The (010) surface of Co4HfZrSi4 (space group C2/m) (7.5 Å film) was studied in GGA-PBE, where its surface energy γ equals 2.57 J/m2.

The (10-10) surface plane of hexagonal GaN (11.2 Å slab) was studied in CHGNet 0.3.0 (machine-learned potential), where its surface energy γ equals 1.01 J/m2.

Within GGA-PBE, the (100) surface plane of Ga2InSb3 (space group Imm2) (6.6 Å slab) (remark: doubtful: it includes the strain energy of another functional's geometry) is found to have a surface energy γ of 0.44 J/m2.

The (001) surface of NiAl2 (space group Immm) (4.0 Å film) was studied in PW91 (remark: doubtful: it includes the strain energy of another functional's geometry), where its surface energy γ equals 1.48 J/m2.

The (110) surface plane of CuIn4 (space group Ccce) (8.2 Å slab) was studied in GGA-PBEsol, where its surface energy γ equals 0.68 J/m2.

Within GGA-PBEsol, the (010) surface plane of CoFe2Mn (space group Cmmm) (3.9 Å slab) (remark: doubtful) is found to have a surface energy γ of 2.63 J/m2.

The (001) surface plane of Al3Ru2 (space group I4/mmm) (21.5 Å slab) was studied in GGA-PBEsol (remark: doubtful: it includes the strain energy of another functional's geometry), where its surface energy γ equals 1.48 J/m2.

Within optB86b-vdW, the (001) surface plane of CZn2 (space group P42/mnm) (8.2 Å slab) (remark: doubtful: it includes the strain energy of another functional's geometry) is found to have a surface energy γ of 1.55 J/m2.